First-principles data

compound & symmetry & functional & result \\
\hline
CsMgCo$_{2}$O$_{6}$ & P$\bar{1}$, no. 2 & DFT (r2SCAN) & volume 14.8 Å³ per atom \\
TlInS$_{2}$ & I$\bar{4}$m2, no. 119 & DFT (r2SCAN) & net magnetic moment 0.00 μB per atom \\